r2SCAN gives trigonal PtNa2TeO6 (space group P-31c) a u_rms of O along c at 298 K of 0.093 angstrom and a √⟨u_⊥c²⟩ of O at 298 K of 0.082 angstrom.